First-principles data

Crystal & Symmetry & Case & Theory & Calculated E$_{g}$ [eV] \\
\hline
tetragonal ordered In$_{2.5}$Ga$_{0.5}$S$_{4}$ & I$\bar{4}$, #82 & +1% [110] uniaxial strain & v2-sregTM & 0.00 \\